{"compound": "the aqueous cleavage of the Si-N bond of SiH(OH)2-NHSiH3 (a cluster model of silicon nitride) by HF with HCl", "system": "3 further explicit waters, etchant at 1 mol/L, its parts already together, associative path", "method": "ωB97M-V/SMD//B3LYP-D4", "remark": "this method missed its lab check; ωB97M-V's Si-N barriers are far below those from measured etch rates", "gas-phase electronic contribution to the activation free energy at 25 °C [kJ/mol]": -66.7, "continuum solvation contribution to ΔG‡ at 25 °C [kJ/mol]": 18.6, "ΔZPE term of the free-energy barrier ΔG‡ at 25 °C [kJ/mol]": 16.5, "ΔH‡_thermal (25 °C, excl. ZPE) [kJ/mol]": -0.9, "entropy correction (-TΔS) to the Gibbs activation energy at 25 °C [kJ/mol]": 54.6}
{"compound": "amorphous ternary oxide containing indium and gallium in a mole ratio of 1 to 2", "system": "Ga atom (bonded to 5 O; 2.80 Å from the defect) at interstitial H (charge -1; as a hydroxyl; nearest metals Ga at 2.4 Å, Ga at 2.5 Å, Ga at 2.7 Å, Ga at 2.8 Å and In at 3.2 Å)", "method": "DFT-r2SCAN", "remark": "such values missed their lab check; a learned potential made the glass; it may ionize in a larger cell; metals trap two of the electrons, and in HSE06 such forms are almost never as stable as charge +1", "⁷¹Ga quadrupole coupling C_Q (eQV_zz/h) [MHz]": -22.7, "quadrupole asymmetry parameter η": 0.84}